Task: estimate the DD-RSH-CAM result for substitutional gadolinium on the zinc site in Zn2SnO4 [P4_122, #91] (Wyckoff 4c, CN = 4 (O), d_avg = 1.99 Å).
Answer: minimum Gd–O interatomic distance in charge state +1 2.14 Å and off-centre displacement of the Gd atom at charge +1 0.02 Å